Calculated properties

With HSE06 hybrid DFT, we obtain for lanthanum on the tantalum site (La_Ta) in B-tantala (space group C2/c, No. 15) a minimum La–O interatomic distance in charge state -2 of 2.19 Å and a La off-site displacement, q = -2 of 0.24 Å.
Calculations on lanthanum on the hafnium site (La_Hf) in ordered Hf0.5Zr0.5O2 (space group P-1, No. 2) (an ordered alloy) with HSE06 hybrid DFT yield a minimum La–O interatomic distance in charge state +1 of 2.23 Å, a La off-site displacement, q = +1 of 0.22 Å, a minimum La–O interatomic distance in charge state -1 of 2.24 Å and a La off-site displacement, q = -1 of 0.12 Å.
Calculations on lanthanum on the hafnium site (La_Hf) in hafnium orthosilicate (space group I4_1/amd, No. 141) with r2SCAN meta-GGA yield a minimum La–O interatomic distance in charge state -1 of 2.30 Å and a La off-site displacement, q = -1 of 0.00 Å.
With r2SCAN meta-GGA, we obtain for La on Be's site in wurtzite BeO (space group P63mc) (remark: this charge state isn't settled) a minimum La–O interatomic distance in charge state -3 of 2.19 Å and a La off-site displacement, q = -3 of 0.32 Å.
With DD-RSH-CAM, we obtain for lanthanum on the titanium site (La_Ti) in cubic STO (space group Pm-3m, No. 221) a minimum La–O interatomic distance in charge state +1 of 2.23 Å, a La off-site displacement, q = +1 of 0.39 Å, a minimum La–O interatomic distance in charge state -1 of 2.23 Å and a La off-site displacement, q = -1 of 0.02 Å.
With HSE06 hybrid DFT, we obtain for La on In's site in bixbyite In2O3 (space group Ia-3) (on the 24d site with 6 O neighbours at a mean 2.19 Å) a minimum La–O interatomic distance in charge state +2 of 2.31 Å, a La off-site displacement, q = +2 of 0.18 Å, a minimum La–O interatomic distance in charge state 0 of 2.28 Å and a La off-site displacement, q = 0 of 0.05 Å.
Calculations on lanthanum on the lithium site (La_Li) in ferroelectric LN with r2SCAN meta-GGA (remark: this charge state isn't settled) yield a minimum La–O interatomic distance in charge state +1 of 2.27 Å and a La off-site displacement, q = +1 of 0.49 Å.